Relaxed structures from a DFT study of the aqueous half-reaction [WOF4(H2O)]⁻ + H⁺ + e⁻ ⇌ [WF4(OH)(H2O)]⁻

They can include metastable forms and fragments. Learned potentials proposed many of the starting structures.

A dissolved species (4 F, 2 H, 2 O and 1 W atoms, charge -1, doublet), relaxed in B3LYP-D4 in a continuum of water:
9
pbc="F F F"
W -0.299 0.809 -0.173
F 1.293 0.561 -1.303
F -1.29 -0.287 -1.466
F 0.909 1.092 1.348
F -1.7 0.386 1.139
O -0.738 2.407 -0.614
O 0.313 -1.411 0.438
H 1.156 -1.497 0.915
H 0.356 -2.059 -0.284

A dissolved species (4 F, 1 O and 1 W atoms, charge -1, doublet), relaxed in B3LYP-D4 in a continuum of water:
6
pbc="F F F"
W -0.095 0.013 0.065
F 1.44 0.692 1.058
F -0.643 -0.807 -1.616
F 0.661 -1.74 0.462
F 0.119 1.629 -1.007
O -1.481 0.213 1.038

A dissolved species (4 F, 2 H, 2 O and 1 W atoms, charge -1, doublet), relaxed in B3LYP-D4 in a continuum of water:
9
pbc="F F F"
W 0.219 0.262 0.812
F 0.396 -1.699 0.81
F -0.174 2.059 0.118
F -1.715 0.003 1.034
F 1.903 0.342 -0.197
O -0.508 -0.238 -1.406
O 0.729 0.626 2.407
H 0.201 -0.319 -2.066
H -1.051 -1.037 -1.511

A dissolved species with 12 outer waters (4 F, 26 H, 14 O and 1 W atoms, charge -1, doublet), relaxed in B3LYP-D4 in a continuum of water:
45
pbc="F F F"
W 1.889 0.952 -0.452
F 3.013 -0.647 -0.715
F 0.813 0.329 -1.989
F 2.652 1.109 1.37
F 0.396 2.148 0.127
O 2.839 2.142 -1.242
O 0.548 -0.484 0.59
H 0.615 -1.476 0.48
H 0.217 -0.29 1.508
O -1.789 -0.639 -1.893
H -0.84 -0.416 -1.972
H -1.822 -1.45 -1.33
O 2.291 -2.963 -1.971
H 2.602 -2.085 -1.669
H 1.769 -2.783 -2.768
O -2.293 1.348 -0.11
H -2.177 0.619 -0.777
H -1.376 1.636 0.073
O 2.485 -3.412 2.334
H 2.24 -4.003 3.061
H 2.456 -2.5 2.721
O 0.723 -3.119 0.285
H 1.337 -3.337 1.032
H 1.258 -3.186 -0.542
O 2.331 -0.857 3.335
H 1.37 -0.724 3.438
H 2.567 -0.211 2.638
O -0.326 4.109 -1.743
H -1.303 3.97 -1.755
H -0.012 3.486 -1.06
O -2.972 0.028 2.202
H -2.792 0.487 1.342
H -3.28 -0.858 1.957
O -3.041 3.488 -1.667
H -2.878 2.715 -1.073
H -3.567 4.107 -1.138
O -0.401 0.039 3.051
H -1.37 -0.008 2.833
H -0.245 0.965 3.293
O -1.963 -2.871 -0.249
H -2.419 -2.586 0.558
H -1.032 -3.033 0.031
O 0.78 3.143 -4.081
H 0.347 3.618 -4.805
H 0.361 3.502 -3.261

A dissolved species with 12 outer waters (4 F, 26 H, 14 O and 1 W atoms, charge -1, doublet), relaxed in B3LYP-D4 in a continuum of water:
45
pbc="F F F"
W -0.095 2.428 -0.161
F 1.063 2.125 -1.722
F -1.577 1.603 -1.169
F 1.559 2.61 0.904
F -1.098 2.108 1.512
O -0.48 4.087 -0.392
O 0.34 0.216 0.234
H 0.628 0.044 1.176
H 1.009 -0.241 -0.35
O -1.155 -1.501 3.726
H -1.815 -0.937 3.257
H -0.296 -1.086 3.49
O 3.736 -0.673 2.48
H 3.804 -0.147 1.641
H 3.943 -1.585 2.226
O 1.098 -0.164 2.777
H 1.082 0.712 3.193
H 2.06 -0.415 2.742
O 3.678 0.854 0.21
H 2.985 1.503 0.442
H 3.232 0.238 -0.41
O -1.192 -3.537 1.903
H -1.137 -2.872 2.638
H -0.295 -3.894 1.817
O 1.222 0.149 -3.641
H 1.293 0.995 -3.158
H 0.242 -0.001 -3.656
O -1.513 0.01 -3.467
H -1.58 0.577 -2.673
H -1.808 -0.881 -3.162
O 2.153 -0.937 -1.352
H 1.842 -0.688 -2.264
H 2.231 -1.902 -1.335
O -1.833 -1.598 0.061
H -1.064 -0.987 0.049
H -1.561 -2.34 0.656
O -2.858 0.042 2.113
H -2.662 -0.543 1.347
H -2.302 0.828 1.942
O -2.371 4.893 -2.418
H -1.731 4.634 -1.726
H -2.653 4.051 -2.806
O -2.316 -2.44 -2.47
H -1.676 -3.136 -2.682
H -2.13 -2.198 -1.525
